Simulation summary

Formula, System, Theory, Remark, Absolute IR intensity A per cell (E-field perpendicular to the surface) [km/mol]
"hydroxylated α-cristobalite SiO2(101) (single silanols, 4.9 OH/nm²)", "band of the antisymmetric deformation of CH3 bonded to N (11 modes per cell) at the reacting site after the step Hf-O-H* + Zr(NMe2)4 → Hf-O-Zr(NMe2)3* + HNMe2 (earlier: HfCl4 binds at O-H and loses Cl as HCl, then H2O replaces the grafted group's Cl with OH, releasing HCl (three times)), A_cell = 1.6 nm²", r²SCAN+rVV10, not checked against measurements; the product may have lower forms, 29
bare a-InGaZnO4, "band of the rock of CH3 bonded to two Zn (mixed with the motion of the slab's own bonds; the lower in wavenumber of 2 such; one mode per cell) at the reacting site after the step AlMe2* → AlMe* + Me* (earlier: AlMe3 monomer dissociates at its bond to Me), A_cell = 1.2 nm²", rev-vdW-DF2, "not checked against measurements; one small patch, and a learned potential made the glass; the product may have lower forms", 1.6
bare silicon (001) surface with a 2×1 reconstruction, "band of the bend of SiH bonded to three Si (the lower in wavenumber of 2 such; one mode per cell) at the reacting site after the step BH3(g) → BH2* + H* (at the two atoms of one dimer (bare Si and bare Si)), A_cell = 2.4 nm²", rev-vdW-DF2, not checked against measurements; the product may have lower forms, 0.3
β-phase Si3N4 (0001) surface with areal densities of 6.0 NH2/nm² and 6.0 NH/nm², "band of the antisymmetric N-H stretch of weakly hydrogen-bonded NH2 bonded to Si (the lower in wavenumber of 2 such; 2 modes per cell) at the reacting site after the step N-H* + HfI4 → N-HfI3* + HI, A_cell = 1.5 nm²", DFT-PBEsol, not checked against measurements; the product may have lower forms, 0.3